DFT results

TiNb2Al9 (Fmmm) was studied in r2SCAN, where its mean distance from Nb to its 12 nearest neighbours equals 2.823 Å.